Formula	Symmetry	Theory	a-axis lattice constant [Å]	Unit-cell edge length b [Å]	Lattice constant c [Å]	Mass density [g/cm³]	Mean nearest-neighbour (NN) spacing [Å]
MoCoRh5Ga	Pmmm	DFT (r2SCAN)	3.728	5.332	5.413	11.41	2.644